First-principles data

compound, symmetry, case, theory, remark, isotropic ²⁹Si hyperfine coupling a [MHz], axial ²⁹Si hyperfine coupling b (A∥ = a + 2b) [MHz]
diamond cubic Si, Fd-3m, "B on Si's site next to a vacancy of Si, charge -1, spin 1, about C3v symmetry, nucleus: Si with 3 Si at 2.36 to 2.37 Å, with the most spin, mean of 3 alike", PBEsol on HSE06 geometries, the isotropic part lacks core polarization, -203, -14.5
4H-silicon carbide, -, "Si vacancy paired with H at an interstitial site, 4H polytype, charge 0, spin 3/2, on the hexagonal site of Si, about C3v symmetry, nucleus: Si with 4 C at 1.88 to 1.89 Å, 4.61 Å from the atom with the most spin, mean of 3 alike", HSE06 hybrid DFT, a state with opposed spins is lower; not HSE06's ground state; the isotropic part lacks core polarization, -1.84, -0.45